1. a 3-atom Ni cluster on W(110), with half a layer of O in threefold hollows (2×1), lowest flat-lying form: r2SCAN+rVV10 smallest Ni-Ni separation within the cluster 2.55 angstrom, distance to the nearest surface W atom 2.33 angstrom, Q_Bader of the cluster -0.57 e, net spin magnetization of the cluster by Hirshfeld partitioning 0.0 μ_B, energy to detach the cluster from the support with its shape held frozen (positive if bound) 8.79 eV
2. 4-atom Ni cluster on β-Si₃N₄(101̄0) with 4.5 NH₂ and 4.5 NH per nm², lowest heaped or upright form: r2SCAN+rVV10 (remark: an atom lies within the surface) smallest Ni-Ni separation within the cluster 2.24 angstrom, distance to the nearest surface N atom 1.97 angstrom, Q_Bader of the cluster -0.09 e, net spin magnetization of the cluster by Hirshfeld partitioning 3.8 μ_B, energy to detach the cluster from the support with its shape held frozen (positive if bound) 3.89 eV
3. a 3-atom Ni cluster on bare TiC(100), lowest heaped or upright form: r2SCAN+rVV10 smallest Ni-Ni separation within the cluster 2.25 angstrom, distance to the nearest surface C atom 1.93 angstrom, Q_Bader of the cluster 0.17 e, net spin magnetization of the cluster by Hirshfeld partitioning 2.5 μ_B, energy to detach the cluster from the support with its shape held frozen (positive if bound) 5.22 eV
4. Ni_4 cluster adsorbed on Ir(111), lowest heaped or upright form: r2SCAN+rVV10 smallest Ni-Ni separation within the cluster 2.28 angstrom, distance to the nearest surface Ir atom 2.50 angstrom, Q_Bader of the cluster 0.74 e, net spin magnetization of the cluster by Hirshfeld partitioning 4.1 μ_B, energy to detach the cluster from the support with its shape held frozen (positive if bound) 9.11 eV
5. Ni_5 on TiN(111):NH, with NH in all sites of the next N layer, lowest flat-lying form: r2SCAN+rVV10 (remark: an idealized termination; the flat form isn't level) smallest Ni-Ni separation within the cluster 2.26 angstrom, distance to the nearest surface N atom 1.84 angstrom, Q_Bader of the cluster 1.49 e, net spin magnetization of the cluster by Hirshfeld partitioning 1.4 μ_B, energy to detach the cluster from the support with its shape held frozen (positive if bound) 5.13 eV